Simulation summary

r2SCAN+rVV10 gives a bilayer of H-MoSTe (S-Mo-Te from the bottom) on H-MoSTe (Te-Mo-S from the bottom) midway between AbA BaB and AbA CbC stacking (sites lettered from the bottom, anions in capitals) (remark: not checked against measurements) a total energy referenced to the AbA BaB-stacked structure of 13.39 meV per unit cell and an interlayer distance between facing atomic planes of 3.130 Å.
optB86b-vdW gives a bilayer of H-WSTe (Te-W-S from the bottom) on H-WSTe (S-W-Te from the bottom) in AbA CbC stacking (sites lettered from the bottom, anions in capitals) (remark: not checked against measurements; sensitive to the choice of valence shells) a total energy referenced to the AbA BaB-stacked structure of 52.92 meV per unit cell and an interlayer distance between facing atomic planes of 3.815 Å.